DFT results

crystal & symmetry & case & method & remark & K0 [GPa] \\
\hline
TiRuRhTl & F4̄3m & - & DFT-LDA & - & 216 \\
RhPd₃Cu₄ & I4/mmm & - & r²SCAN & - & 181 \\
Ni₄Cd₃Al & I4/mmm & - & GGA-PBEsol & doubtful & 144 \\
RhAl & P213 & on the lattice of PdAl & GGA-PBEsol & - & 157 \\